| Crystal | Symmetry | System | Theory | Remark | Result |
|---|---|---|---|---|---|
| W self-diffusion along the Σ9 (221)[1-10] symmetric tilt grain boundary in bcc W | - | - | RPBE | the same calculation in r2SCAN missed its lab check | tungsten vacancy formation energy 0.75 eV |
| beta-Ga2O3 | - | Rh at the Ga position, 6-coordinate Ga site, mean Ga–O bond length 2.00 Å, spin-only moments 2 μB (charge +2) and 1 μB (charge +1) | HSE06 + one-dimensional multiphonon theory | the host also self-traps holes; the repulsion is overstated; such values missed their lab check badly, and real capture can be far faster | σp (direct multiphonon, 300 K, q = +1) 6.1e-22 cm²; σp (direct multiphonon, 150 K, q = +1) 1.7e-23 cm²; σp (direct multiphonon, 450 K, q = +1) 3.4e-21 cm²; direct multiphonon hole capture coefficient at room temperature for the defect in charge state +1 3.7e-15 cm³/s; Ea(σp) near 300 K, q = +1 before capture 0.12 eV |
| sapphire (Al2O3) | - | Os at the Al position, charge 0, spin 1/2, about C3 symmetry, nucleus: Os with 6 O at 2.02 to 2.04 Å, part of the defect and with the most spin | r2SCAN on HSE06 geometries | transition-metal guests' couplings missed their lab check; the orbital term is left out, and may be large; the isotropic part lacks core polarization; in a test radical the isotropic part was over 25% off the all-electron value | dipolar hyperfine coupling constant T of ¹⁸⁹Os (A∥ = A_iso + 2T) 63.6 MHz |
| amorphous In-Ga-Zn oxide (In:Ga:Zn = 1:2:1) | - | Zn atom (bonded to 4 O; 3.77 Å from the defect) at interstitial H (charge -1; as H on metal; nearest metals In at 1.7 Å, Ga at 1.8 Å, Ga at 2.5 Å, Zn at 3.1 Å and Ga at 3.4 Å) | HSE06 on r2SCAN geometries | such values missed their lab check; a learned potential made the glass; usually not the lowest form at this charge; includes a lasting rearrangement of the glass | ⁶⁷Zn NMR quadrupolar coupling parameter C_Q 25.7 MHz |
| B1 N1 | F-43m | N monovacancy, net spin moment: 1 μB for charge +2, 0 μB for charge +1 | HSE | such values missed their lab check | photoluminescence linewidth at 0 K for recombination of a conduction-band electron with the defect in charge state +2 0.70 eV |
| InGaZnO4 (R3m) doped with yttrium to 7.7×10²⁰ atoms/cm³ (6.25% of the zinc sites) | - | gallium and zinc occupying different crystal layers, neutral dopant superlattice, r2SCAN cell parameters of the undoped host, SOC excluded | LAK on r2SCAN geometries | the same calculation in HSE06 missed its lab check | Fermi level position with respect to the valence band edge (EF − Ev) 3.024 eV; increase in the optical gap ΔEg,opt 1.054 eV; optical effective mass of the conduction electrons 0.398 m_0; ωp (unscreened) 1.63 eV |
| surface obtained from bare rutile GeO2(110) by removing 3.7 O per nm² and incorporating 2 Cl for every O lost | - | 1.07 nm² surface cell | r2SCAN+rVV10 | sensitive to the slab's thickness | ΔV_vac relative to the unmodified surface, referenced to the bulk-like potential in the slab interior 0.00 eV |
| the reaction MoF6* + Al* → MoF5* + AlF* on Mo(110) precovered with 14.3 Al per nm² | - | 1.12 nm² cell | rev-vdW-DF2 | this method missed its lab check on clean surfaces' barriers; an adsorbed state may be short-lived; the path may rise further; only an estimate, as no saddle converged | energy barrier measured from the isolated adsorbed reactants 0.33 eV |
| the reaction MoOCl4* → MoOCl3* + Cl* on Si-terminated tetragonal MoSi2(112) precovered with 6.5 CH3 per nm² | - | 1.24 nm² cell | harmonic transition-state theory on rev-vdW-DF2 | this method missed its lab check on clean surfaces' barriers; the layer has a lower arrangement that the search missed; the barrier may be too high, as the path starts above the reactants' lowest state; the surface itself rearranges; the layer rearranges into a higher form than its reference, and a lower one may exist; may include a further rebuilding of the surface; any barrier to entering the layer is left out; may be too fast, as any rise to the separated fragments isn't counted | base-10 logarithm of the reaction probability per incident gas molecule at 300 °C, if not blocked by the layer 0.0 |
| amorphous In-Ga oxide (In:Ga = 1:1) | - | O atom (bonded to 1 In and 2 Ga; 2.91 Å from the defect) at an O vacancy (charge +2; the missing O was bonded to 3 In and 1 Ga; nearest metals In at 2.4 Å, In at 2.5 Å, Ga at 2.7 Å, In at 2.7 Å and Ga at 3.2 Å) | r²SCAN | such values missed their lab check; a learned potential made the glass; the structure isn't a minimum in HSE06 | C_Q(¹⁷O) 6.34 MHz; EFG asymmetry parameter η 0.20 |
| two-dimensional WS2 monolayer | - | one impact of a neutral 15 eV Ar atom, at normal incidence, aiming point 0.1 Å from the center of the largest gap between surface atoms, line of incidence 1.73 and 1.87 Å from two surface S atoms, substrate at 0 K, depths relative to the highest substrate atom, positive into the substrate | r2SCAN molecular dynamics | one trajectory, not a mean | depth of the projectile at t = 1.3 fs -3.29 Å; depth of the projectile at t = 8.9 fs -2.64 Å; depth of the projectile at t = 16.7 fs -1.99 Å; depth of the projectile at t = 25 fs -1.35 Å; depth of the projectile at t = 33.3 fs -0.85 Å; depth of the projectile at t = 39.1 fs -0.62 Å |
| ordered Hf0.5Zr0.5O2 | Pc | Ge at the Hf position, net spin moment: 0 μB for charge 0, 1 μB for charge -1 | DD-r2SCAN | one charge is never the lowest (negative U); one vibration describes it poorly; such values missed their lab check | Huang–Rhys factor in charge state 0, starting from the geometry of charge state -1 46; accepting-mode phonon energy ħΩ for charge state 0, along the 0/-1 configuration coordinate 40 meV; accepting-mode phonon energy ħΩ for charge state -1, along the 0/-1 configuration coordinate 29 meV |
| third transition state in the aqueous cleavage of the Si-N bond of SiF3-N(SiH3)2 (a cluster model of silicon nitride) by H2O2 (keeping its O-O bond) | - | 3 further explicit waters, etchant at 1 mol/L, associative path; at this point: H transfer | ωB97M-V/SMD//B3LYP-D4 | - | WBI(Si–N_leaving) 0.59; IAO charge on the central Si atom 1.97 e; charge of the departing N atom in the intrinsic atomic orbital basis -1.22 e |
| hafnon (HfSiO4) | - | defect pair of a Si antisite on the Hf site and an O monovacancy, q = +1, S = 1/2, approximate Cs symmetry | HSE | this charge is never the stable one | spin population summed over all Hf atoms 0.07 electrons; spin population summed over all O atoms 0.33 electrons; spin population summed over all Si atoms 0.60 electrons |
| A-type La2O3 | - | defect pair of Ge at the La position and an O monovacancy, charge +1, on the O site with 4 La at 2.37 to 2.45 Å, atom: O with 1 Ge at 1.92 Å and 3 La at 2.37 to 2.41 Å, 1.9 Å from the defect | r2SCAN ΔSCF | such values missed their lab check | O 1s core-level shift relative to the same site in the perfect crystal 0.70 eV; O 1s BE shift referenced to the mean over O sites in the pristine host 0.83 eV; O 1s initial-state CLS vs. the equivalent site in defect-free bulk 0.60 eV; screening contribution to the O 1s binding-energy shift with respect to the corresponding site in the pristine crystal 0.10 eV |
| Σ3 (111) symmetric tilt grain boundary about the [1-10] axis in CsCl-type RuAl, with Ni substituting for Al | - | number of solute atoms per unit GB area = 3.24 nm⁻² | r2SCAN + Landauer transport | this method missed its lab check on pure metals' clean boundaries; may not be converged | spin-up resistance-area product 4.25 fΩ m²; spin-down areal resistance 3.78 fΩ m² |